Calculated properties

| Compound | Space group | System | Functional | Remark | Formation energy [eV] |
|---|---|---|---|---|---|
| Ag2AlSc4Zn | No. 166 | neutral aluminum on the scandium site (8-fold site), 32-atom cell, from the pure elements | r2SCAN+SOC | doubtful: it includes the strain energy of another functional's geometry | 0.6 |